Crystal; Space group; System; Theory; Remark; Result
Ti2SnO6; P-31m, trigonal; -; SevenNet-0 (machine-learned potential); -; "elastic constant C44 103.5 GPa; Poisson's ratio (Hill average) 0.301; longitudinal speed of sound in a polycrystal 7.741 km/s; transverse speed of sound in a polycrystal 4.130 km/s; elastic Debye temperature 616.3 K"
AlB2P2As; C2, monoclinic; -; r2SCAN+SOC; -; electron effective mass 0.31 m_e
V5Au; Cmmm, orthorhombic; -; r2SCAN; -; "lattice constant a 4.411 Å; lattice constant b 12.26 Å; lattice constant c 3.067 Å; density 9.041 g/cm³; mean distance to the nearest neighbour 2.497 Å; shortest distance between two atoms 2.442 Å"
Zn3SSeTe(100) surface; Imm2, orthorhombic; 8.1 Å film; r2SCAN; -; "mean distance to the nearest neighbour 2.386 Å; distance between the film's outermost nuclei 6.511 Å; shortest distance between two atoms 2.282 Å"
Bi2SSeI2; Pm; sheet, 3 layers; r2SCAN+rVV10; -; electron effective mass 0.25 m_e
MgRh2BiO6; R3, rhombohedral; N(O) center (3-fold site), 1 in 24; r2SCAN; -; "lattice constant a 5.390 Å; lattice constant c 13.61 Å; mean distance from the doped site to its 3 nearest neighbours 2.030 Å; change in volume per atom -0.037 %"
MoSi2-type OsAl2(001) surface; -; 8.3 Å film; SevenNet-0 (machine-learned potential); -; surface energy 1.1 J/m2
Ca3Pt2In3; P-62m, hexagonal; -; PBEsol; -; bulk modulus 54 GPa
Mg6Si2N(111) surface; Fm-3m, cubic; 9.8 Å film; r2SCAN; -; surface energy 0.8 J/m2
Ti3Te(111) surface; Pm-3m, cubic; 7.1 Å film; mBEEF; doubtful: it includes the strain energy of another functional's geometry; surface energy 1.3 J/m2
Y3IrPtAgIn3; P3, trigonal; Ni(Pt) center, 1 in 6; PBEsol; -; density of states within about 0.4 eV of the Fermi level 0.567 states/eV per atom
Ca3MnNiO6; R-3c, rhombohedral; Zn(Mn) center, 1 in 4; r2SCAN; not the ground state; "net spin moment of the cell 19 μB; largest spin moment on one atom 2.581 μB"